Computed values

ScAl3N4 (space group P-43m, #215) was studied in PBE, where its mean electron effective mass equals 0.71 m_e.
The (010) face of FeAsS (iron arsenic sulfide) (space group P21/c, #14) (11.2 Å slab) was studied in LDA (remark: doubtful: the gap is so narrow that the bands may be crossed or inverted), where its computed smallest direct gap equals 0.266 eV. Experiment gives bulk FeAsS (P21/c) a band gap of 0.78 eV.
Within PBE, the (100) surface of LaY3P4 (space group I4/mmm) (11.6 Å film) is found to have an electron affinity of 3.89 eV.
Within LDA, the (110) surface of Mg3ZnS4 (space group P4/mmm) (5.1 Å film) is found to have an electron affinity of 3.72 eV.
Within PBE, CoAuAs2S2 (space group P21, #4) is found to have a formation energy of -0.17 eV/atom.
the wurtzite lithium chloride (11-20) surface (13.7 Å slab) was studied in MACE-MPA-0 (machine-learned potential), where its surface energy equals 0.20 J/m2.
Within PBE, MgGeO2 (space group P21/m, #11) is found to have a hole mass (harmonic mean over directions) of 1.071 m_e and a highest zone-centre vibration of the computed cell of 656.0 cm⁻¹.
the Ruddlesden–Popper cesium tetrachlorocadmate (100) surface (13.4 Å slab) was studied in PW91 (remark: doubtful: it includes the strain energy of another functional's geometry), where its surface energy equals 0.15 J/m2.